Calculated properties

r²SCAN+rVV10 run on unpassivated (100) surface of silicon with p(2×2)-ordered asymmetric dimers, etch step ClF3(g) → ClF (near the surface, with no covalent bond to it) + 2 F (each on 1 Si) (ClF3 breaking its Cl-F bond), in-plane cell area of 1.18 nm² (remark: its k-points omit Γ, so the gap may be too wide) finished: highest occupied level of the slab relative to the vacuum level before reaction = -5.35 eV, slab conduction band minimum (CBM) including surface states, relative to vacuum, before reaction = -4.91 eV
r²SCAN+rVV10 run on H-covered Si₀.₅Ge₀.₅(100) surface (2×1, 1 H on each dimer atom), etch step (*Ge)(*GeH)(*Si)SiH + H2O(g) → (*Ge)(*GeH)SiH(OH) + *SiH (H2O breaking the Si-Si back bond), central Si, starting bonds to H/Si/Ge/Ge = 1.49/2.36/2.40/2.45 Å, dissociation of the 2.36 Å bond, 1.22 nm² per cell (remark: its k-points omit Γ, so the gap may be too wide; one random arrangement of the alloy) finished: highest occupied level of the slab relative to the vacuum level before reaction = -5.06 eV, slab conduction band minimum (CBM) including surface states, relative to vacuum, before reaction = -3.38 eV
r²SCAN+rVV10 run on amorphous SiO₂ with a surface F coverage of 4.1 nm⁻², etch step (*O)2SiF2 + FNO(g) → (*O)SiF3 + *ONO (FNO breaking the Si-O back bond), reacting Si: initial d(Si-F) = 1.56, 1.58 Å, d(Si-O) = 1.60, 1.61 Å, 1.61 Å bond broken, 1.45 nm² supercell (remark: one edge is a state of the slab's back; one patch of a glass that a learned potential made; one site of one small amorphous model; the surface is metastable, as it has a lower form) finished: highest occupied level of the slab relative to the vacuum level before reaction = -8.84 eV, slab conduction band minimum (CBM) including surface states, relative to vacuum, before reaction = -2.35 eV
r²SCAN+rVV10 run on non-crystalline HfO₂ with 6.7 surface OH groups per square nanometer, inhibitor layer of benzenethiol (bound by PhSH + OH* → C6H5S* + H2O), 1.19 nm² surface unit cell, packing density 0.8 molecules/nm² (remark: one patch of a glass that a learned potential made) finished: E_HOMO − E_vac of the slab = -5.87 eV, conduction band minimum of the slab relative to vacuum = -1.88 eV
r²SCAN+rVV10 run on fluorinated β-Ga2O3(010), with 2.9 terminal F and 8.7 bridging F per nm², etch step HF(g) → F (on 1 Ga) + H (on 1 O) (HF splitting its H-F bond, starting over Ga and O), in-plane cell area of 1.37 nm² (remark: the surface is metastable, as it has a lower form) finished: highest occupied level of the slab relative to the vacuum level before reaction = -8.95 eV, slab conduction band minimum (CBM) including surface states, relative to vacuum, before reaction = -5.68 eV, difference in outward supercell dipole between the transition state and the starting surface (TS minus surface) = -0.03 e Å
HSE06//r²SCAN+rVV10 run on germanium (100) surface, initially bare with p(2×2) buckled dimers, with 12.5 × 10¹⁴ H atoms/cm² adsorbed, cell area 1.28 nm² (remark: a rebuilt layer, which a real surface needn't reach; r2SCAN+rVV10 missed its lab check on level shifts) finished: HOMO level of the slab relative to vacuum = -5.10 eV, conduction band minimum of the slab relative to vacuum = -3.10 eV
r²SCAN+rVV10 run on HCl-modified α-Al₂O₃(0001) (0.7 molecules/nm² adsorbed on the bare surface), cell area 1.37 nm² finished: HOMO level of the slab relative to vacuum = -7.07 eV, conduction band minimum of the slab relative to vacuum = -1.90 eV
r²SCAN+rVV10 run on bare GaAs(110) following chlorine adsorption, 8.9 × 10¹⁴ cm⁻² Cl added, cell area 1.35 nm² (remark: a rebuilt layer, which a real surface needn't reach; this method missed its lab check on level shifts) finished: HOMO level of the slab relative to vacuum = -6.17 eV, conduction band minimum of the slab relative to vacuum = -4.82 eV
r²SCAN+rVV10 run on amorphous Si₂N₂O with NH₂, OH and NH surface densities of 1.7, 3.4 and 3.4 nm⁻², respectively, etch step (*O)SiF3 + HF(g) → *OH + SiF4(g) (HF breaking the last Si-O back bond; once the site has reacted with 2 HF; the site also has a dative bond to *NH2), at the Si that starts bonded to F at 1.64, F at 1.64, F at 1.67, N at 1.75 and O at 1.77 Å, whose 1.77 Å bond breaks, 1.18 nm² cell (remark: its edge-sharing tetrahedra may be unusually reactive; one patch of a glass that a learned potential made; one site of one small amorphous model; other bonds change too; the reference surface relaxed to a lower form; the surface is metastable, as it has a lower form) finished: highest occupied energy level of the slab relative to vacuum after the reaction step and removal of any gaseous product = -5.28 eV, lowest unoccupied energy level of the slab relative to vacuum after the reaction step and removal of any gaseous product = -1.00 eV, dipole moment change Δμ_z per cell (z pointing out of the surface, after minus before the step, any volatile product removed) = 0.53 e Å
HSE06-D3(BJ)//r²SCAN+rVV10 run on bare m-ZrO₂(1̄11) surface, cell area 1.33 nm² finished: HOMO level of the slab relative to vacuum = -7.57 eV, conduction band minimum of the slab relative to vacuum = -2.31 eV
r²SCAN+rVV10 run on β-Si₃N₄(0001) slab capped with 6.0 NH₂/nm² and 6.0 NH/nm², etch step (*N)2SnF2 + HF(g) + H2O(g) → (*N)SnF3···*NH + H2O(g) (HF adding across the Sn-N back bond, with H2O as the proton's relay; once the site has reacted with 1 HF; Sn in place of the reacting Si atom; the site also has a dative bond to *NH2), in-plane cell area of 1.50 nm² finished: highest occupied level of the slab relative to the vacuum level before reaction = -4.71 eV, slab conduction band minimum (CBM) including surface states, relative to vacuum, before reaction = -1.01 eV, difference in outward supercell dipole between the transition state and the starting surface (TS minus surface) = -0.06 e Å